Compound, Space group, Functional, E_f [eV/atom]
Ba3MnNpS6, "R-3c, no. 167", r2SCAN+rVV10, -2.1
GaIn2Zr, "I4/mmm, no. 139", r²SCAN, -0.4
Er3Ni6Si2, "Im-3m, no. 229", r²SCAN, -0.7
Sr3Ca7Pt4, C2/m, r²SCAN, -0.6
CdCl6KPu, "P-31c, no. 163", r2SCAN+rVV10, -2.1
La8MgGa2, Immm, r²SCAN, -0.2
Pt4Sb4Ti2Zr, "I-42m, no. 121", r²SCAN, -0.9
Cl8In6Pb, "R-3, no. 148", r2SCAN+rVV10, -1.0
MnO6SnTe, "P321, no. 150", r2SCAN+U, -1.7
RbKHg2BiSb, P3m1, r2SCAN+rVV10, -0.4
O8PtRbS2, "P-1, no. 2", r²SCAN, -1.3
Ce6S14Si2Ti, "P3, no. 143", r²SCAN, -2.0
OsC3O3I2, C2/m, r2SCAN+rVV10, -0.7
Ga8MnSc2, "P4/mmm, no. 123", r²SCAN, -0.4
CuMg14Sb, "P-6m2, no. 187", r²SCAN, 0.0
CrRh2Pt8, C2/m, r²SCAN, -0.1